Calculated properties

crystal	symmetry	theory	result
iron platinum (FePt)	No. 141	r2SCAN meta-GGA	avg. Bader vol. (Fe) 10.2 Å3; avg. Bader vol. (Pt) 17.8 Å3
C16H12ClFO3S	No. 2	r2SCAN+rVV10	avg. Bader vol. (C) 10.1 Å3; avg. Bader vol. (H) 6.4 Å3; avg. Bader vol. (O) 16.6 Å3; avg. Bader vol. (S) 6.8 Å3; avg. Bader vol. (Cl) 29.8 Å3; avg. Bader vol. (F) 16.3 Å3
InZn2TiHf	No. 38	r2SCAN meta-GGA	avg. Bader vol. (Hf) 16.6 Å3; avg. Bader vol. (Ti) 13.0 Å3; avg. Bader vol. (Zn) 16.9 Å3; avg. Bader vol. (In) 23.8 Å3
FeTiSi2	No. 71	r2SCAN meta-GGA	avg. Bader vol. (Ti) 9.8 Å3; avg. Bader vol. (Fe) 11.9 Å3; avg. Bader vol. (Si) 14.7 Å3
SC16 gallium arsenide	-	r2SCAN meta-GGA	avg. Bader vol. (Ga) 16.2 Å3; avg. Bader vol. (As) 26.0 Å3
Zr5CN4	No. 166	r2SCAN meta-GGA	avg. Bader vol. (Zr) 11.5 Å3; avg. Bader vol. (C) 14.0 Å3; avg. Bader vol. (N) 12.8 Å3
MgV4O20P4	No. 1	r2SCAN+U	avg. Bader vol. (Mg) 5.2 Å3; avg. Bader vol. (V) 6.7 Å3; avg. Bader vol. (P) 2.7 Å3; avg. Bader vol. (O) 14.4 Å3
CuCs2Sb	No. 63	r2SCAN+rVV10	avg. Bader vol. (Cs) 40.5 Å3; avg. Bader vol. (Cu) 26.1 Å3; avg. Bader vol. (Sb) 49.1 Å3
Y2AlSi2	P4/mbm	r2SCAN meta-GGA	avg. Bader vol. (Y) 16.0 Å3; avg. Bader vol. (Al) 17.1 Å3; avg. Bader vol. (Si) 26.1 Å3
magnesium aluminate (MgAl2O4)	No. 156	r2SCAN meta-GGA	avg. Bader vol. (Mg) 4.9 Å3; avg. Bader vol. (Al) 3.2 Å3; avg. Bader vol. (O) 13.7 Å3
Pd4La3Ca2	No. 14	r2SCAN meta-GGA	avg. Bader vol. (Ca) 16.3 Å3; avg. Bader vol. (La) 23.9 Å3; avg. Bader vol. (Pd) 33.2 Å3
lithium beryllium phosphate (LiBePO4)	No. 146	r2SCAN meta-GGA	avg. Bader vol. (Li) 3.0 Å3; avg. Bader vol. (Be) 1.4 Å3; avg. Bader vol. (P) 2.7 Å3; avg. Bader vol. (O) 15.1 Å3
Bi2Sc5Sb2	No. 64	r2SCAN meta-GGA	avg. Bader vol. (Sc) 13.3 Å3; avg. Bader vol. (Bi) 42.4 Å3; avg. Bader vol. (Sb) 36.2 Å3
Zn2AgPdSc4	No. 166	r2SCAN meta-GGA	avg. Bader vol. (Sc) 11.9 Å3; avg. Bader vol. (Pd) 28.4 Å3; avg. Bader vol. (Ag) 27.4 Å3; avg. Bader vol. (Zn) 23.3 Å3
ZrTi2Rh	Immm	r2SCAN meta-GGA	avg. Bader vol. (Zr) 16.5 Å3; avg. Bader vol. (Ti) 14.0 Å3; avg. Bader vol. (Rh) 24.8 Å3
In5Co2Sc4	No. 10	r2SCAN meta-GGA	avg. Bader vol. (Sc) 12.0 Å3; avg. Bader vol. (Co) 19.2 Å3; avg. Bader vol. (In) 27.6 Å3